{"formula": "Ba2Te2SeS", "sg": "#1", "case": "+1.2% biaxial strain parallel to (001)", "xc": "GW (G0W0@r2SCAN)", "computed band gap [eV]": 1.94}
{"formula": "Pd2In3", "sg": "#164", "case": "+2% uniaxial deformation along [11-20], cell otherwise fixed", "xc": "PET-OMat-S (machine-learned potential)", "energy relative to the unstrained cell [meV/atom]": 2.962, "uniaxial stress, positive in tension [GPa]": 2.240}
{"formula": "CuNiIn3", "sg": "#156", "xc": "PET-OMat-S (machine-learned potential)", "lowest optical phonon at the zone centre (negative if imaginary) [cm⁻¹]": 83.09}
{"formula": "Ti3Ru3C2N4", "sg": "P3m1", "xc": "MACE-MPA-0 (machine-learned potential)", "energy of formation [eV per atom]": -0.52}
{"formula": "η-Ti3N2", "case": "at 10 GPa", "xc": "DFT (LDA)", "density of states within about 0.2 eV of the Fermi level [states/eV per atom]": 0.501}
{"formula": "LiAgGa2S4", "sg": "#82", "case": "at the lattice parameters of LiAgGa2Se4", "xc": "DFT-PBEsol", "lowest optical phonon at the zone centre (negative if imaginary) [cm⁻¹]": 54.81, "mean electronic relative permittivity": 6.121, "long-wavelength refractive index (mean over directions)": 2.474}
{"formula": "HfPtPdCu", "sg": "#119", "case": "+0.8% biaxial strain parallel to (001)", "xc": "MACE-MPA-0 (machine-learned potential)", "energy relative to the unstrained cell [meV/atom]": 1.277, "mean in-plane stress, positive in tension [GPa]": 1.597}
{"formula": "ZrNbAl4", "sg": "#216", "case": "+0.5% biaxial strain parallel to (001)", "xc": "r2SCAN+rVV10", "volume [Å³ per atom]": 16.7}
{"formula": "delafossite silver aluminum oxide", "sg": "#166", "case": "ε_biax = +2.4% in the (10-10) plane, all other strains zero", "xc": "DFT-PBEsol", "static permittivity": 11.1}
{"formula": "RuAl7", "sg": "#69", "xc": "DFT-PBEsol", "lowest optical phonon at the zone centre (negative if imaginary) [cm⁻¹]": 139.1, "electron-phonon coupling constant λ": 0.427, "electrons' mean free path at 300 K [nm]": 9.398}
{"formula": "Ti5Mo", "sg": "P-1", "xc": "DFT-HSE06", "computed band gap [eV]": 0.00}
{"formula": "Li2SiTe3", "sg": "#9", "xc": "DFT-r2SCAN", "volume [Å³ per atom]": 29.8}